{"compound": "BaSrAl4O8", "space_group": "Imm2", "system": "H substituting for O (site 2 of 3), 6.25% H", "method": "DFT (r2SCAN)", "a [Å]": 8.410, "b lattice parameter [Å]": 9.121, "c [Å]": 5.124, "average distance from the dopant site to its 2 nearest neighbors [Å]": 2.112, "volume change per atom [%]": 1.566}
{"compound": "Ag9In5 intermetallic", "space_group": "P3m1", "system": "Al replacing In (site 2 of 5), with 6.67% aluminum", "method": "DFT (PBEsol)", "DOS within ~0.4 eV of EF [states/eV per atom]": 0.325}
{"compound": "lithium chromium chloride Li5CrCl8", "space_group": "Cmmm", "method": "optB88-vdW+U", "highest spin moment of any atom [μB]": 3.088}
{"compound": "ordered Pt2Al1.5In1.5", "space_group": "Cm", "method": "hybrid DFT (HSE06)", "formation energy per atom [eV per atom]": -0.9}
{"compound": "TiCu3Al2", "space_group": "P63/mmc", "system": "(10-10) surface, 10.6 Å film", "method": "hybrid DFT (HSE06)", "DOS within ~0.2 eV of EF [states/eV per atom]": 0.440}
{"compound": "strontium ruthenium platinum germanide Sr2RuPt3Ge4", "space_group": "P-4m2", "system": "Ni replacing Pt (4-fold site), 1 in every 9 substituted", "method": "SOGGA11", "DOS within ~0.4 eV of EF [states/eV per atom]": 0.460}
{"compound": "ordered In0.4Ga0.2Al0.4As", "space_group": "Imm2", "system": "(010) slab, 4.1 Å thick", "method": "hybrid DFT (HSE06)", "calculated smallest direct gap [eV]": 2.155}
{"compound": "LaYIn6", "space_group": "P4/mmm", "system": "Al substituting for In (next to 8 In, 2 La and 2 Y), 1 in 24", "method": "DFT (PBEsol)", "DOS within ~0.4 eV of EF [states/eV per atom]": 0.454}